Formula	Case	Method	Remark	Average ion-clamped dielectric constant ε_∞
P42/nmc ZrO2 containing 12.5 cation% La, 6.25 cation% Ge and compensating vacancies on 3.12% of O sites	σ = 0, single SQS configuration, Zr26La4Ge2O62	hybrid DFT (HSE06)	not checked against measurements; the tetragonal cell is distorted, and is tetragonal only on average	4.54
Hf0.5Zr0.5O2, tetragonal, S.G. P42/nmc, cation sites 6.25% Al and 6.25% Ta	lattice-matched to the polar phase's (001) plane under +2% biaxial strain, own minimum-energy orientation, cation disorder from a single Hf14Zr14Al2Ta2O64 SQS	DFT (r2SCAN)	not checked against measurements; the tetragonal cell is distorted, and is tetragonal only on average	4.70
Sr-doped, O-deficient tetragonal ZrO2 (P42/nmc) with Sr on 3.12% of cation sites and compensating vacancies on 1.56% of O sites	lattice-matched to the polar phase's (001) plane under -2% biaxial strain, own minimum-energy orientation, cation disorder from a single Zr31SrO63 SQS	DFT (PBEsol)	not checked against measurements	5.51
vacancy-compensated Al-doped Pca2₁ ZrO2, Al on 18.8% of cation sites and vacancies on 4.69% of O sites	σ = 0, single SQS configuration, Zr26Al6O61	DFT (PBEsol)	not checked against measurements; the polar phase is strongly distorted	5.10
ZrO2 in the tetragonal P42/nmc phase with 6.25% silicon substitution on the cation sublattice	lattice-matched to the polar phase's (111) plane under -3% biaxial strain, own minimum-energy orientation, cation disorder from a single Zr30Si2O64 SQS	DFT-LDA	not checked against measurements; the tetragonal cell is distorted, and is tetragonal only on average	5.38
Al-doped, O-deficient tetragonal ZrO2 (P42/nmc) with Al on 6.25% of cation sites and compensating vacancies on 1.56% of O sites	lattice-matched to the polar phase's (001) plane under -2% biaxial strain, own minimum-energy orientation, cation disorder from a single Zr30Al2O63 SQS	r2SCAN+rVV10	not checked against measurements	4.99
polar orthorhombic (Pca21) HfO2 with La on 3.12% of the cation sites and Nb on 3.12% of the cation sites	stress-free, one quasi-random Hf30LaNbO64 cell	DFT-LDA	not checked against measurements	5.23
polar orthorhombic (Pca21) ZrO2 with S on 3.12% of the anion sites	variable-cell relaxation to zero stress, Zr32O62S2 supercell	DFT (r2SCAN)	not checked against measurements	5.27
ZrO2 in the tetragonal P42/nmc phase with 18.8% germanium substitution on the cation sublattice	σ = 0, single SQS configuration, Zr26Ge6O64	DFT-LDA	not checked against measurements	5.38
vacancy-compensated In-doped Pca2₁ HfO2, In on 6.25% of cation sites and vacancies on 1.56% of O sites	σ = 0, single SQS configuration, Hf30In2O63	DFT (PBEsol)	not checked against measurements	5.10
vacancy-compensated Mg-doped Pca2₁ ZrO2, Mg on 9.38% of cation sites and vacancies on 4.69% of O sites	σ = 0, single SQS configuration, Zr29Mg3O61	DFT-LDA	not checked against measurements; a more distorted form of the stress-free polar phase is lower	5.24
ZrO2 in the tetragonal P42/nmc phase with 12.5% tellurium substitution on the cation sublattice	σ = 0, single SQS configuration, Zr28Te4O64	r2SCAN+rVV10	not checked against measurements; the tetragonal cell is distorted, and is tetragonal only on average; the cell is held, and may deform if free	5.28
polar orthorhombic (Pca21) ZrO2 with La on 3.12% of the cation sites and Cl on 1.56% of the anion sites	stress-free, one quasi-random Zr31LaO63Cl cell	r2SCAN+rVV10	not checked against measurements	5.07
Hf0.5Zr0.5O2:Te (6.25 cat%) in the monoclinic P21/c phase	σ = 0, single SQS configuration, Hf15Zr15Te2O64	DFT (r2SCAN)	not checked against measurements	4.81
Zn-doped, O-deficient tetragonal Hf0.5Zr0.5O2 (P42/nmc) with Zn on 3.12% of cation sites and compensating vacancies on 1.56% of O sites	lattice-matched to the polar phase's (111) plane under -2% biaxial strain, own minimum-energy orientation, cation disorder from a single Zr16Hf15ZnO63 SQS	r2SCAN+rVV10	not checked against measurements; the tetragonal cell is distorted, and is tetragonal only on average	4.82
vacancy-compensated Zn-doped Pca2₁ ZrO2, Zn on 9.38% of cation sites and vacancies on 4.69% of O sites	σ = 0, single SQS configuration, Zr29Zn3O61	DFT (PBEsol)	not checked against measurements	5.36